Task: estimate the PBEsol result for YVO4 (I41/amd).
Answer: formation energy from the elements -3.13 eV per atom

Task: estimate the PET-MAD-S 1.6+D3(BJ) (machine-learned potential) result for BaSr2CaS4 (P2/m).
Answer: formation energy from the elements -2.54 eV per atom

Task: estimate the rev-vdW-DF2 result for CaLaAsTe (R3m) (remark: doubtful: it includes the strain energy of another functional's geometry).
Answer: formation energy from the elements -1.59 eV per atom

Task: estimate the PET-OMAD-S (machine-learned potential) result for BeAg2SiTe4 (I-42m).
Answer: formation energy from the elements -0.05 eV per atom

Task: estimate the PBEsol result for AgZnGe (F-43m).
Answer: formation energy from the elements 0.15 eV per atom

Task: estimate the r2SCAN result for Cd2ZnSeS2 (Cmc21).
Answer: formation energy from the elements -0.84 eV per atom

Task: estimate the PBEsol result for CsAgCdO2 (C2/m).
Answer: formation energy from the elements -0.73 eV per atom

Task: estimate the rMS-RPBEl result for Cu2FeSiS4 (I-42m) (remark: not the ground state; doubtful: it includes the strain energy of another functional's geometry).
Answer: formation energy from the elements -0.35 eV per atom

Task: estimate the r2SCAN result for Co3GeAl2 (P4/mmm).
Answer: formation energy from the elements -0.35 eV per atom

Q: What does r²SCAN+rVV10 give for scandium oxyorthosilicate (Cmc21)?
A: The formation energy from the elements is -3.53 eV per atom.

Q: What does MS-PBEl give for W2TaMo3 (P2/m) (remark: doubtful: it includes the strain energy of another functional's geometry)?
A: The formation energy from the elements is -0.07 eV per atom.

Q: What does SCAN+rVV10 give for barium azide (P21/m)?
A: The formation energy from the elements is -0.32 eV per atom.
Experimentally, BaN6 (P21/m) has a formation enthalpy of -22.3 kJ/mol, or -0.033 eV/atom (monoclinic, 298 K).

Q: What does LDA give for Ti4CSb2N (P-3m1) (remark: doubtful: it includes the strain energy of another functional's geometry)?
A: The formation energy from the elements is -1.06 eV per atom.

Task: estimate the PET-OMat-S (machine-learned potential) result for V2IrC (R3m).
Answer: formation energy from the elements -0.56 eV per atom

Task: estimate the MS-PBEl result for HfWSe2Te2 (P3m1) (remark: doubtful: it includes the strain energy of another functional's geometry).
Answer: formation energy from the elements -0.53 eV per atom

Task: estimate the r2SCAN result for BaLaNb2O6 (P4/mmm).
Answer: formation energy from the elements -3.06 eV per atom